Simulation summary

Crystal, Symmetry, System, Functional, Remark, Result
CaCo10Ti, No. 191, "-4.5% (0001) biaxial strain, out-of-plane dimension fixed", PET-OMat-S (machine-learned potential), -, "energy relative to the unstrained cell 55.98 meV/atom; mean in-plane stress, positive in tension -16.70 GPa"
As5In6N, No. 156, -, r2SCAN meta-GGA, -, volume 26.2 Å³/atom
TiVSi2, Pmm2, -1.2% biaxial strain in the (010) plane, DFT (PBEsol), -, density of states within about 0.4 eV of the Fermi level 0.692 states/eV per atom
In4SSeTe2, No. 156, -, PBE0, -, theoretical band gap 1.30 eV
GaInAsBi, Pmm2, -, PET-OMat-S (machine-learned potential), without LO-TO splitting, highest zone-center phonon frequency 196 cm-1
ZnCdTe2, P-4m2, +1.2% biaxial strain in the (001) plane, DFT (PBE), -, theoretical band gap 0.65 eV
Sr2CaHf2O7, I4mm, -, PBEsol0, -, theoretical band gap 5.76 eV
HfN3VZr, No. 44, (001)-plane biaxial strain: -2%, DFT (PBEsol), -, "density of states within about 0.2 eV of the Fermi level 0.494 states/eV per atom; spin polarisation near the Fermi level 14.34 %; largest spin moment on one atom 0.744 μB; energy relative to the unstrained cell 13.85 meV/atom; mean in-plane stress, positive in tension -10.10 GPa"